DFT results

crystal	case	functional	remark	change in the same atom's Al 2p binding energy on introducing the defect [eV]
a-Al2O3-coated a-InGaZnO4	Al atom (bonded to 4 O at 1.74 to 1.85 Å; 3.2 Å from the defect's centre; 1.0 Å into the amorphous Al2O3 from the interface) at an O vacancy with added H (charge +3; 0.4 Å into the amorphous InGaZnO4 from the interface) in a stack	r2SCAN ΔSCF on HSE06 geometries	atoms' shifts narrowly missed their lab check; one small model of the interface; includes a wider rearrangement of the stack; an unsure alignment; atoms move off their sites; the passivant doesn't stay bonded at the defect; the frozen core made Al's shifts 12% off in test molecules	1.60
Al2O3/As-terminated In0.5Ga0.5As(001)	Al atom (bonded to 1 F at 1.70 Å and 4 O at 1.82 to 2.03 Å; bonded to the added F; 2.3 Å into the amorphous Al2O3 from the interface) at an As dangling bond (backed by one As, one Ga and one In) with added F (charge -2; at the interface) in a stack	HSE06 ΔSCF	atoms' shifts narrowly missed their lab check; one small model of the interface; the alloy is an ordered stand-in; the passivant doesn't stay bonded at the defect; the defect has rebonded away from its first site; the frozen core made Al's shifts 12% off in test molecules	-1.21